Relaxed structures from a DFT study of interstitial H in amorphous Sn-Zn oxide (Sn:Zn = 1:1)

They can include metastable forms and reference structures, such as a clean host or a free molecule. Learned potentials proposed many of the starting structures, and made any amorphous part.

A periodic cell (HO93Sn31Zn31, charge -1), relaxed in r2SCAN:
156
Lattice="12.3863 0 0 0 12.3863 0 0 0 12.3863" pbc="T T T"
O 6.715 1.152 0.14
Zn 0.15 0.152 0.439
O 1.693 11.359 0.408
Sn 8.016 7.78 0.525
Zn 3.059 0.966 0.55
O 1.809 4.937 0.569
O 8.746 5.912 0.71
O 8.475 9.826 0.714
O 9.066 0.226 0.828
Zn 1.824 7.141 0.757
O 5.995 8.542 0.824
O 6.022 5.696 1.135
Sn 0.766 3.257 1.194
Zn 3.556 4.09 1.305
O 10.834 8.214 1.279
Sn 10.356 10.232 1.415
O 11.527 2.046 1.543
O 11.062 4.989 1.729
Sn 4.688 7.193 1.772
Sn 3.035 10.443 1.827
O 2.696 2.414 1.886
Zn 7.587 4.827 1.853
O 11.568 11.711 1.891
O 3.949 12.193 1.898
Sn 7.703 1.278 1.991
O 3.001 8.379 1.976
O 6.852 11.556 1.961
O 8.389 3.134 2.157
Zn 10.276 3.37 2.425
Zn 6.718 9.602 2.414
O 0.944 6.857 2.465
O 3.705 5.545 2.561
O 7.809 8.011 2.572
Sn 11.357 6.815 2.768
O 6.063 1.584 3.132
Zn 10.943 0.598 3.207
O 1.014 3.805 3.212
O 9.727 10.038 3.331
O 4.926 10.051 3.318
O 1.765 10.58 3.347
H 7.638 5.359 3.425
Sn 5.316 12.093 3.375
O 8.924 0.709 3.544
Zn 1.897 5.547 3.538
O 5.417 7.376 3.623
Zn 1.598 8.59 3.634
Zn 2.83 2.038 3.795
O 9.806 6.885 4.026
O 12.086 8.436 4.018
O 10.768 2.468 4.099
Zn 8.437 11.248 4.062
Zn 4.684 5.491 4.294
Sn 7.689 6.934 4.345
O 11.982 5.541 4.522
O 3.814 0.356 4.588
O 4.177 3.319 4.616
Zn 1.135 11.893 4.577
O 6.718 11.615 4.769
O 11.506 11.784 4.783
O 1.134 1.61 4.867
Zn 8.963 2.189 4.865
Zn 5.88 2.4 4.936
Sn 12.286 3.504 4.875
O 2.989 8.319 4.89
Sn 4.914 8.808 5.045
Sn 10.887 9.619 5.003
O 2.882 5.56 5.28
O 7.521 3.258 5.385
O 6.203 5.841 5.41
O 6.993 8.633 5.365
Sn 10.675 6.25 5.922
O 9.276 10.678 5.873
O 8.682 6.018 6.075
O 10.755 4.025 6.269
Sn 3.495 3.92 6.418
Zn 2.682 7.186 6.432
O 10.307 8.209 6.375
O 4.593 10.36 6.373
O 1.855 11.934 6.534
Zn 7.317 12.38 6.466
O 5.719 1.083 6.602
O 9.161 1.088 6.607
O 1.116 3.555 6.583
Sn 4.002 12.333 6.555
Sn 10.644 11.997 6.701
Sn 7.248 4.761 6.751
O 11.841 10.276 6.821
Zn 7.873 9.522 6.857
Sn 1.281 1.479 7.004
O 3.236 1.924 6.979
O 4.519 7.805 7.021
O 11.68 1.306 7.093
O 5.409 3.929 7.22
O 12.227 6.314 7.283
O 2.043 8.81 7.649
Sn 10.23 2.699 7.682
Zn 1.099 10.568 7.845
O 2.819 5.067 7.879
O 7.406 11.176 7.936
O 8.439 3.68 8.036
Zn 10.396 9.294 8.148
Zn 5.789 2.239 8.163
Sn 3.981 9.496 8.189
Sn 0.796 4.832 8.307
O 7.117 6.054 8.395
Zn 5.349 6.812 8.454
O 3.807 11.614 8.472
Zn 0.628 7.81 8.614
O 8.493 8.677 8.637
O 10.255 11.401 8.582
O 11.735 3.46 8.896
O 1.401 1.21 9.031
Zn 8.537 0.186 9.12
O 5.619 8.752 9.273
O 9.656 1.828 9.399
O 4.38 2.454 9.485
O 11.495 8.538 9.516
Zn 3.522 4.195 9.589
O 1.149 6.3 9.621
Zn 7.346 10.12 9.588
Zn 3.234 0.763 9.659
O 6.989 1.711 9.676
Sn 8.322 6.964 9.711
O 4.633 5.709 9.843
O 0.852 10.873 9.783
O 1.664 3.784 9.979
Sn 8.371 3.299 10.07
O 3.27 9.125 10.061
O 9.285 5.24 10.233
Zn 11.266 11.374 10.239
Sn 0.336 2.297 10.416
O 8.568 11.431 10.64
O 6.738 3.921 11.033
O 11.554 0.742 11.131
Sn 5.517 2.143 11.186
Zn 0.976 5.327 11.242
O 6.835 7.109 11.166
Sn 1.932 10.07 11.238
O 6.238 10.397 11.218
O 9.289 7.925 11.263
Sn 4.984 8.816 11.305
O 4.121 0.691 11.382
Sn 11.344 8.272 11.502
Sn 5.517 5.466 11.571
O 11.656 6.334 11.716
O 11.99 3.73 11.786
O 9.328 3.175 11.877
O 0.999 8.438 11.938
O 11.146 10.252 11.893
O 4.465 3.726 12.068
Sn 10.285 4.971 12.116
O 1.341 1.78 12.181
O 4.107 7.026 12.16
Zn 10.216 1.523 12.323
Sn 7.509 11.533 12.287
O 3.689 9.963 12.356

A periodic cell (HO93Sn31Zn31, charge -1), relaxed in HSE06:
156
Lattice="12.3863 0 0 0 12.3863 0 0 0 12.3863" pbc="T T T"
O 6.686 1.154 0.145
Zn 0.148 0.142 0.434
O 1.676 11.326 0.409
Sn 8.009 7.79 0.515
Zn 3.077 0.977 0.559
O 1.785 4.933 0.581
O 8.734 5.929 0.682
O 8.489 9.829 0.719
O 9.034 0.27 0.813
Zn 1.792 7.157 0.793
O 6.002 8.535 0.815
O 6.015 5.704 1.127
Sn 0.769 3.245 1.194
Zn 3.546 4.098 1.286
O 10.865 8.207 1.291
Sn 10.366 10.197 1.425
O 11.529 2.06 1.541
O 11.022 5.024 1.732
Zn 7.593 4.845 1.836
Sn 4.691 7.198 1.762
Sn 3.018 10.443 1.821
O 2.686 2.425 1.892
O 11.526 11.714 1.868
O 3.94 12.176 1.908
Sn 7.69 1.294 1.981
O 3.008 8.383 1.969
O 6.851 11.553 1.954
O 8.382 3.14 2.135
Zn 10.273 3.379 2.422
Zn 6.71 9.596 2.404
O 3.71 5.555 2.547
O 0.938 6.859 2.504
O 7.804 8 2.559
Sn 11.354 6.816 2.788
O 6.063 1.565 3.13
Zn 10.927 0.596 3.202
O 0.983 3.807 3.21
O 4.935 10.05 3.328
O 9.739 10.036 3.338
O 1.765 10.581 3.342
H 7.673 5.36 3.432
Sn 5.323 12.08 3.37
O 8.911 0.727 3.529
Zn 1.913 5.523 3.528
O 5.41 7.385 3.613
Zn 1.599 8.602 3.656
Zn 2.832 2.029 3.804
O 9.808 6.926 4.037
O 12.084 8.443 4.035
O 10.766 2.476 4.094
Zn 8.462 11.271 4.063
Zn 4.686 5.508 4.29
Sn 7.698 6.933 4.333
O 11.941 5.526 4.527
O 3.833 0.346 4.588
O 4.175 3.313 4.622
Zn 1.116 11.883 4.59
O 6.726 11.61 4.755
O 11.49 11.78 4.786
O 1.129 1.611 4.87
Zn 8.971 2.186 4.879
Zn 5.879 2.391 4.934
Sn 12.274 3.498 4.878
O 3.01 8.319 4.892
Sn 4.923 8.816 5.04
Sn 10.878 9.61 5.014
O 2.898 5.547 5.287
O 7.518 3.245 5.399
O 6.227 5.835 5.388
O 6.989 8.616 5.362
Sn 10.671 6.247 5.928
O 9.286 10.667 5.879
O 8.694 5.999 6.051
O 10.751 3.999 6.275
Sn 3.509 3.909 6.417
Zn 2.713 7.187 6.429
O 10.324 8.199 6.387
O 4.588 10.356 6.373
O 1.856 11.944 6.536
Sn 3.993 12.328 6.548
Zn 7.293 12.353 6.469
O 5.705 1.066 6.612
O 9.175 1.078 6.615
O 1.095 3.544 6.577
Sn 7.259 4.761 6.74
Sn 10.645 11.991 6.703
O 11.84 10.282 6.812
Zn 7.878 9.505 6.861
Sn 1.277 1.482 7.002
O 3.226 1.923 6.965
O 4.531 7.819 7.033
O 11.684 1.288 7.104
O 5.417 3.936 7.203
O 12.209 6.277 7.286
Sn 10.238 2.688 7.687
O 2.052 8.807 7.664
Zn 1.1 10.561 7.843
O 2.805 5.024 7.874
O 7.42 11.164 7.938
O 8.45 3.689 8.033
Zn 5.793 2.247 8.158
Zn 10.396 9.293 8.16
Sn 3.981 9.498 8.189
Sn 0.792 4.806 8.302
O 7.139 6.068 8.375
Zn 5.37 6.823 8.469
O 3.804 11.61 8.455
Zn 0.623 7.782 8.613
O 10.271 11.399 8.584
O 8.495 8.662 8.65
O 11.747 3.439 8.896
O 1.404 1.226 9.027
Zn 8.56 0.184 9.126
O 5.605 8.767 9.29
O 9.644 1.844 9.396
O 4.393 2.464 9.482
O 11.508 8.541 9.521
Zn 3.247 0.774 9.646
Zn 3.52 4.199 9.594
O 1.142 6.268 9.605
Zn 7.341 10.126 9.6
O 6.99 1.741 9.684
Sn 8.322 6.961 9.718
O 4.645 5.707 9.845
O 0.866 10.869 9.793
O 1.66 3.777 9.988
Sn 8.371 3.318 10.059
O 3.277 9.155 10.064
O 9.286 5.253 10.227
Zn 11.294 11.373 10.243
Sn 0.345 2.296 10.424
O 8.542 11.44 10.648
O 6.746 3.937 11.029
O 11.559 0.754 11.127
Sn 5.527 2.161 11.178
Zn 0.952 5.31 11.238
O 6.849 7.106 11.159
Sn 1.924 10.051 11.242
O 6.242 10.393 11.247
O 9.29 7.927 11.267
Sn 4.974 8.835 11.311
O 4.121 0.731 11.38
Sn 11.338 8.267 11.496
Sn 5.529 5.478 11.566
O 11.641 6.336 11.704
O 11.986 3.727 11.795
O 9.335 3.2 11.854
O 0.993 8.424 11.926
O 11.141 10.232 11.899
O 4.486 3.741 12.063
Sn 10.278 4.984 12.117
O 4.138 7.047 12.148
O 1.336 1.775 12.191
Zn 10.215 1.544 12.316
Sn 7.509 11.543 12.299
O 3.676 9.962 12.36

A periodic cell (HO93Sn31Zn31, charge -1), relaxed in r2SCAN:
156
Lattice="12.3863 0 0 0 12.3863 0 0 0 12.3863" pbc="T T T"
O 3.694 9.973 0.002
Zn 10.283 1.567 0.073
O 6.719 1.152 0.195
O 1.681 11.365 0.442
Zn 0.19 0.219 0.604
Zn 3.029 0.989 0.603
O 1.782 4.969 0.639
O 8.808 5.841 0.65
Sn 8.025 7.695 0.572
O 8.472 9.762 0.729
Zn 1.724 7.13 0.835
O 6.018 8.521 0.84
O 9.071 0.237 0.876
Zn 7.535 4.388 0.943
O 6.115 5.755 1.08
Sn 0.647 3.334 1.309
Zn 3.506 4.04 1.256
O 10.815 8.162 1.322
Sn 10.35 10.191 1.442
O 11.682 1.853 1.604
O 11.239 4.828 1.719
Sn 4.683 7.18 1.757
Sn 3.026 10.425 1.86
O 3.926 12.19 1.924
Sn 7.726 1.294 2.045
O 2.651 2.434 1.954
O 2.971 8.347 1.96
O 6.87 11.509 2.015
O 11.56 11.63 1.99
O 8.238 3.209 2.224
O 3.782 5.485 2.507
Zn 6.68 9.541 2.479
O 0.938 6.821 2.582
O 7.783 7.963 2.666
Sn 11.338 6.746 2.85
Zn 9.784 4.149 2.94
Zn 10.945 0.72 3.136
O 6.056 1.54 3.141
O 1.043 3.883 3.324
O 4.88 10.041 3.346
O 9.614 10.037 3.321
O 9.495 6.073 3.352
O 1.738 10.565 3.363
Sn 5.293 12.068 3.397
Zn 2.052 5.552 3.547
O 8.967 0.721 3.58
O 5.262 7.402 3.637
Zn 1.525 8.583 3.648
Zn 2.807 2.025 3.833
O 11.979 8.457 3.951
O 10.677 2.708 4.055
Zn 8.379 11.281 4.053
Zn 4.821 5.493 4.245
Sn 8.053 7.056 4.505
O 3.785 0.321 4.622
O 4.203 3.263 4.611
O 11.804 5.621 4.648
Zn 1.125 11.896 4.579
O 6.691 11.639 4.813
O 1.079 1.591 4.876
Zn 9.033 2.129 4.948
Zn 5.886 2.346 4.933
Sn 12.268 3.562 4.912
Sn 10.789 9.653 4.947
O 11.495 11.742 4.856
O 2.855 8.344 4.965
O 6.537 5.714 5.061
Sn 4.82 8.749 5.081
O 3.038 5.56 5.267
O 7.537 3.095 5.466
O 9.818 7.961 5.53
O 6.926 8.593 5.455
O 8.874 5.705 5.893
O 9.222 10.708 5.903
Sn 10.782 6.204 6.325
Sn 3.539 3.904 6.39
Zn 2.447 7.141 6.429
O 4.585 10.336 6.394
Zn 7.326 0.023 6.501
O 10.928 4.017 6.46
O 1.192 3.559 6.57
O 1.789 11.911 6.568
Sn 4 12.315 6.585
O 5.713 1.074 6.652
O 9.191 1.08 6.696
Sn 7.337 4.712 6.675
Sn 10.63 11.967 6.739
Zn 7.813 9.576 6.869
O 11.627 10.029 6.893
Sn 1.286 1.48 7.016
O 3.247 1.898 6.983
O 4.426 7.753 7.024
O 11.692 1.27 7.146
O 0.442 6.433 7.087
O 5.477 3.981 7.165
O 2.024 8.904 7.705
Sn 10.289 2.679 7.793
Zn 1.001 10.56 7.842
O 2.922 4.987 7.912
H 10.354 6.551 8.004
O 7.456 11.237 7.999
O 8.474 3.668 8.083
Zn 5.836 2.286 8.158
O 7.24 6.15 8.233
Sn 3.95 9.48 8.197
Sn 0.93 4.816 8.326
Zn 5.43 6.829 8.385
Zn 10.348 9.506 8.485
O 3.818 11.607 8.494
O 8.545 8.729 8.629
Zn 0.715 7.832 8.697
O 10.344 11.501 8.679
O 11.839 3.455 8.944
O 1.442 1.213 9.052
Zn 8.573 0.212 9.2
O 5.625 8.774 9.258
O 9.69 1.844 9.508
O 4.445 2.422 9.491
Zn 3.597 4.155 9.616
O 11.529 8.492 9.561
Zn 7.305 10.143 9.61
Zn 3.269 0.746 9.678
O 7.006 1.815 9.749
O 4.802 5.628 9.741
O 1.163 6.279 9.661
Sn 8.423 6.954 9.668
O 0.842 10.869 9.812
O 1.747 3.79 10.031
Sn 8.403 3.32 10.143
O 3.276 9.132 10.094
O 9.326 5.203 10.262
Zn 11.353 11.452 10.369
Sn 0.426 2.286 10.477
O 8.556 11.421 10.684
O 6.898 7.108 11.115
O 11.6 0.78 11.231
Sn 5.516 2.132 11.241
O 6.218 10.434 11.245
Zn 1.047 5.301 11.273
O 9.324 7.894 11.27
Sn 4.991 8.848 11.314
Sn 1.933 10.08 11.274
O 4.112 0.706 11.43
O 6.861 3.949 11.351
Sn 5.507 5.541 11.54
Sn 11.354 8.25 11.552
O 12.008 3.694 11.797
O 11.731 6.325 11.762
O 11.129 10.228 11.924
O 9.328 3.181 11.99
O 4.446 3.772 12.005
O 1.002 8.448 11.982
Sn 10.391 4.94 12.145
O 4.139 7.048 12.105
O 1.405 1.865 12.225
Sn 7.524 11.503 12.355

A periodic cell (HO93Sn31Zn31, charge -1), relaxed in HSE06:
156
Lattice="12.3863 0 0 0 12.3863 0 0 0 12.3863" pbc="T T T"
O 3.681 9.973 0.014
Zn 10.278 1.588 0.052
O 6.689 1.157 0.202
O 1.67 11.345 0.449
Zn 0.186 0.221 0.593
Zn 3.04 0.995 0.607
O 1.763 4.966 0.64
O 8.808 5.862 0.646
Sn 8.019 7.705 0.575
O 8.489 9.765 0.737
O 6.026 8.512 0.842
O 9.038 0.286 0.864
Zn 7.534 4.406 0.925
Zn 1.705 7.144 0.862
O 6.101 5.76 1.071
Zn 3.498 4.048 1.242
Sn 0.647 3.333 1.3
O 10.85 8.159 1.333
Sn 10.363 10.159 1.45
O 11.681 1.869 1.588
O 11.23 4.85 1.709
Sn 4.684 7.184 1.753
Sn 3.013 10.425 1.863
O 3.919 12.175 1.939
Sn 7.709 1.314 2.034
O 2.643 2.442 1.951
O 2.979 8.353 1.958
O 6.868 11.502 2.009
O 11.521 11.641 1.962
O 8.228 3.218 2.205
O 3.787 5.495 2.495
Zn 6.667 9.53 2.485
O 0.937 6.822 2.609
O 7.785 7.956 2.667
Zn 9.782 4.157 2.928
Sn 11.343 6.746 2.862
Zn 10.916 0.739 3.098
O 6.058 1.52 3.142
O 1.018 3.879 3.315
O 9.63 10.037 3.325
O 9.507 6.087 3.364
O 4.882 10.04 3.362
O 1.733 10.561 3.36
Sn 5.3 12.055 3.395
Zn 2.061 5.527 3.541
O 8.953 0.743 3.561
O 5.251 7.415 3.633
Zn 1.522 8.588 3.671
Zn 2.811 2.014 3.832
O 10.675 2.717 4.05
O 11.97 8.45 3.972
Zn 8.405 11.305 4.046
Zn 4.829 5.512 4.243
Sn 8.06 7.059 4.506
O 3.804 0.307 4.625
O 4.203 3.244 4.618
Zn 1.105 11.883 4.595
O 11.796 5.604 4.65
O 6.702 11.632 4.797
O 1.075 1.588 4.877
Zn 5.893 2.335 4.935
Sn 12.265 3.549 4.908
O 11.485 11.72 4.87
Zn 9.039 2.126 4.957
O 2.867 8.333 4.973
Sn 10.78 9.646 4.957
O 6.557 5.717 5.051
Sn 4.82 8.752 5.087
O 3.058 5.537 5.267
O 7.54 3.099 5.469
O 9.815 7.955 5.528
O 6.919 8.578 5.456
O 8.874 5.715 5.9
O 9.226 10.703 5.908
Sn 10.785 6.187 6.309
Sn 3.554 3.887 6.386
O 10.923 3.993 6.45
Zn 2.459 7.124 6.429
O 4.576 10.332 6.399
Zn 7.305 12.373 6.504
O 1.178 3.544 6.561
O 1.789 11.919 6.573
Sn 3.994 12.31 6.581
O 5.705 1.056 6.662
O 9.206 1.075 6.7
Sn 7.347 4.714 6.668
Sn 10.628 11.957 6.744
Zn 7.822 9.552 6.873
O 11.62 10.029 6.895
Sn 1.283 1.48 7.014
O 3.239 1.891 6.97
O 4.431 7.766 7.037
O 5.488 3.982 7.148
O 0.469 6.406 7.073
O 11.696 1.25 7.155
O 2.03 8.908 7.727
Sn 10.3 2.67 7.792
O 2.921 4.942 7.903
Zn 1.006 10.558 7.851
H 10.421 6.548 7.976
O 7.473 11.221 8.004
O 8.489 3.676 8.076
Zn 5.841 2.29 8.153
O 7.245 6.145 8.241
Sn 3.947 9.483 8.201
Sn 0.937 4.798 8.314
Zn 5.436 6.835 8.398
Zn 10.347 9.495 8.488
O 3.817 11.605 8.479
O 8.548 8.707 8.645
Zn 0.707 7.804 8.684
O 10.353 11.495 8.682
O 11.853 3.444 8.931
O 1.444 1.229 9.048
Zn 8.601 0.208 9.208
O 5.61 8.787 9.279
O 9.68 1.865 9.502
O 4.457 2.429 9.49
Zn 3.597 4.154 9.621
O 1.152 6.251 9.644
O 11.537 8.495 9.566
Zn 7.292 10.154 9.624
Zn 3.279 0.755 9.666
Sn 8.402 6.955 9.69
O 7.008 1.85 9.758
O 4.79 5.64 9.754
O 0.857 10.869 9.83
O 1.743 3.785 10.031
Sn 8.403 3.343 10.128
O 3.284 9.169 10.105
O 9.321 5.223 10.255
Zn 11.379 11.451 10.374
Sn 0.433 2.292 10.477
O 8.525 11.434 10.697
O 6.903 7.106 11.123
O 11.603 0.795 11.216
Sn 5.524 2.148 11.234
O 6.866 3.973 11.335
Zn 1.02 5.287 11.265
O 9.319 7.894 11.281
Sn 4.978 8.867 11.325
Sn 1.926 10.066 11.288
O 6.222 10.425 11.28
O 4.113 0.742 11.426
Sn 5.51 5.553 11.538
Sn 11.348 8.248 11.545
O 11.714 6.33 11.748
O 12.001 3.697 11.795
O 11.124 10.21 11.929
O 9.331 3.21 11.966
O 4.469 3.781 12.004
O 0.995 8.439 11.975
Sn 10.386 4.953 12.146
O 4.162 7.07 12.101
O 1.396 1.868 12.227
Sn 7.524 11.508 12.373
